First-principles data

crystal & symmetry & system & functional & result & expt. \\
\hline
ZrSi3C2Ge2 & R3m, rhombohedral & 12 GPa & GFN1-xTB (tight binding) & near-Fermi-level density of states (DOS, window half-width ≈ 0.2 eV) 0.526 states/eV per atom & - \\
B2NAs & R3m, rhombohedral & in the unit cell of B2NP & DFT (PBEsol) & near-Fermi-level density of states (DOS, window half-width ≈ 0.2 eV) 0.065 states/eV per atom & - \\
bcc molybdenum & - & - & DFT (PBEsol) & near-Fermi-level density of states (DOS, window half-width ≈ 0.2 eV) 0.599 states/eV per atom; ⟨v_F⟩ 8.194 10⁵ m/s; G_H 130.2 GPa; modulus of elasticity (Hill average) 339.1 GPa; elastic stiffness c11 505.7 GPa; elastic stiffness c12 176.4 GPa & shear modulus = 126 GPa (polycrystal, 293 K), Young's modulus = 343 GPa (bcc), C11 = 460 GPa (bcc, single crystal, 298 K), C12 = 176 GPa (bcc) \\
silver iron oxide & R-3m, rhombohedral & - & DFT (PBEsol) & near-Fermi-level density of states (DOS, window half-width ≈ 0.2 eV) 0.850 states/eV per atom; ⟨v_F⟩ 1.226 10⁵ m/s; spin polarization around the Fermi energy -89.01 %; maximum local spin moment 1.055 μB & - \\